Compound & Symmetry & Case & Method & Near-Fermi-level density of states (DOS, window half-width ≈ 0.4 eV) [states/eV per atom] \\
\hline
CrV3Zr2 & R-3m & substitutional hafnium impurity at the zirconium site, 1 of 8 replaced & HSE06 hybrid DFT & 0.793 \\